GeSi2N4 (Cc) was studied in DFT (PBE), where its average nearest-neighbor distance around Ge (CN = 4) equals 1.848 angstrom.

VNbC$_{2}$ (P-6m2) was studied in DFT (PBEsol), where its formation energy equals -0.1 eV/atom.

Within DFT (PBEsol), Ag$_{2}$ZnSnO$_{4}$ (P-3m1) (remark: doubtful: the average over energy may be far from the value at the Fermi level itself, and can even change the other way) is found to have an electronic density of states near the Fermi level (within about 0.4 eV) of 0.395 states/eV per atom.

ordered YTa$_{0.5}$Nb$_{0.5}$O$_{4}$ (P1) was studied in PBE0@PBE, where its calculated band gap E$_{g}$ equals 5.4 eV.

HfSn$_{2}$N$_{4}$ (P2$_{1}$/m) was studied in r2SCAN meta-GGA (remark: doubtful), where its harmonic mean of the directional hole effective masses equals 1.672 mₑ.

Within DFT (PBEsol), Ta substituting for Zr (site 2 of 2) in HfZrH4 (Imma) (1 in 4) is found to have an electronic density of states near the Fermi level (within about 0.4 eV) of 0.282 states/eV per atom.

The (100) surface of GeTiO4 (P-421m) (4.6 Å film) was studied in DFT-LDA, where its VBM depth below vacuum equals 8.4 eV.

Pb2MgMoO6 (I4/m) was studied in r²SCAN+rVV10 (remark: doubtful), where its harmonic mean of the directional hole effective masses equals 0.667 mₑ.

Within DFT (PBEsol), ordered W$_{0.4}$Mo$_{0.6}$C (P-6m2) is found to have an electronic density of states near the Fermi level (within about 0.4 eV) of 0.201 states/eV per atom.

Within MACE-MPA-0 (machine-learned potential), a FePt$_{2}$Ni(110) slab (P4/mmm) (7.7 Å film) is found to have a surface energy per unit area of 2.0 J/m^2.

Within PET-OMAD-S (machine-learned potential), a neutral nitrogen-site vacancy (site 2 of 2) in Al$_{8}$C$_{3}$N$_{4}$ (R-3m) (45-atom cell, from the pure elements) is found to have a ΔE$_{f}$ of 3.9 eV.

Within DFT (PBE), the (100) surface of Sc4AlN5 (C2/m) (9.1 Å film) is found to have an electron work function of 3.4 eV.

A sheet of alpha-SnO (P4/nmm) (1 layer) was studied in r²SCAN+rVV10, where its mean nearest-neighbour distance equals 2.221 angstrom, its thickness t measured between outermost atomic centres equals 2.364 angstrom and its lattice parameter along the a axis equals 3.760 angstrom.

Nb$_{4}$CN$_{3}$ (Pm-3m) was studied in DFT (PBEsol), where its electronic density of states near the Fermi level (within about 0.4 eV) equals 0.473 states/eV per atom.

Within PET-MAD-S 1.6 (machine-learned potential), Cs$_{2}$SnF$_{6}$ (P-3m1) is found to have a formation energy of -3.0 eV/atom.

a Mg$_{3}$Bi(111) slab (Pm-3m) (7.9 Å film) was studied in PET-MAD-S 1.6 (machine-learned potential), where its surface energy per unit area equals 0.5 J/m^2.

Within rev-vdW-DF2, PbC2O4 (P-1) is found to have a calculated band gap E$_{g}$ of 2.7 eV.

A neutral Nb vacancy in HfNbC2 (P4/mmm) (32-atom cell, from the pure elements) was studied in r2SCAN meta-GGA, where its ΔE$_{f}$ equals 6.0 eV.

MgZnCl4 (C2/m) was studied in PBE+D3(BJ), where its average volume per atom equals 22 Å³/atom.

an YF$_{3}$(10-10) slab (P-3m1) (17.0 Å film) was studied in DFT (PBE), where its calculated band gap E$_{g}$ equals 7.3 eV.

Within MACE-MPA-0+D3(BJ) (machine-learned potential), HfZrGeTiO$_{8}$ (I-4) is found to have an elastic constant C$_{44}$ of 53.29 GPa, a frequency of the highest optical mode at Γ in the computed cell of 722.7 cm-1, a Hill-averaged Poisson ratio of 0.335, a polycrystalline longitudinal sound velocity of 6.991 km/s, a transverse sound velocity v$_{t}$ of the polycrystalline aggregate of 3.482 km/s and a Debye temperature derived from elastic moduli of 532.5 K.

Within DFT (PBEsol), χ-WCo$_{3}$ is found to have a net spin moment of 0.2 μB/atom.

Within DFT (PBE), the (10-10) surface of Hf2InC MAX phase (P63/mmc) (8.6 Å film) is found to have an electron work function of 3.8 eV.

Within r2SCAN meta-GGA, In$_{3}$P$_{2}$Sb (I-4m2) is found to have an elastic constant C$_{44}$ of 36.71 GPa, a Hill-averaged Poisson ratio of 0.287, a polycrystalline longitudinal sound velocity of 4.360 km/s, a transverse sound velocity v$_{t}$ of the polycrystalline aggregate of 2.382 km/s and a Debye temperature derived from elastic moduli of 258.4 K.

A neutral fluorine-site vacancy (3-fold site) in orthorhombic perovskite NaMgF$_{3}$ (40-atom cell) was studied in r2SCAN meta-GGA, where its net spin magnetic moment per cell equals 1 μB and its maximum site-projected spin moment equals 0.019 μB.

ordered Ba$_{0.5}$Sr$_{0.5}$ZrO$_{3}$ (Pmn2$_{1}$) was studied in DFT (PBE), where its volumetric mass density equals 5.683 g/cc, its mean nearest-neighbour distance equals 2.222 angstrom, its lattice parameter along the a axis equals 8.355 angstrom, its lattice constant b equals 5.937 angstrom, its c-axis length equals 5.930 angstrom and its average nearest-neighbor distance around Sr (CN = 8) equals 2.794 angstrom.

an ordered GaP$_{0.4}$As$_{0.4}$Sb$_{0.2}$(010) slab (Cm) (4.0 Å film) was studied in DFT-LDA (remark: doubtful: it includes the strain energy of another functional's geometry), where its surface energy per unit area equals 0.7 J/m^2.

Within DFT (PBEsol), tin replacing titanium in HfZrTiN$_{3}$ (P3m1) (under +3% of biaxial strain in the (0001) plane, 1 in 4) is found to have a ΔE$_{sub}$ of 6.0 eV.

A neutral phosphorus-site vacancy in Cs$_{3}$P$_{2}$Cl$_{9}$ (P-3m1) (28-atom cell) was studied in HSE06 hybrid DFT, where its calculated widest gap in the density of states around E$_{F}$ equals 2.408 eV, its calculated HOMO-LUMO gap equals 0.000 eV and its maximum site-projected spin moment equals 0.316 μB.

Within r2SCAN meta-GGA, lead replacing aluminum (site 4 of 4) in Al$_{4}$Ga$_{3}$P$_{5}$As$_{2}$ (R3m) (25% Pb) (remark: doubtful: the moment doesn't fit the electron count, so bands are partly filled on this k-mesh) is found to have a calculated widest gap in the density of states around E$_{F}$ of 0.349 eV and a calculated HOMO-LUMO gap of 0.000 eV.

a SnGe$_{2}$O$_{6}$(001) slab (C2/c) (7.9 Å film) was studied in LAK, where its electron affinity equals 5.8 eV.

Within DFT (PBEsol), a PdNiSi$_{2}$(010) slab (Pmc2$_{1}$) (17.5 Å film) is found to have a surface energy per unit area of 2.1 J/m^2.